Calculated properties

DFT-r2SCAN run on Co-Al compound Co2Al (space group P-3m1, no. 164) finished: DOS within ~0.4 eV of EF = 0.604 states/eV per atom, spin polarisation in the vicinity of the Fermi level = -43.38 %, maximum spin magnetic moment on a single atom = 2.177 μB
DFT-PBE run on Li7Au2N3 (lithium gold nitride) (space group R-3m, no. 166) finished: bulk modulus B0 = 67 GPa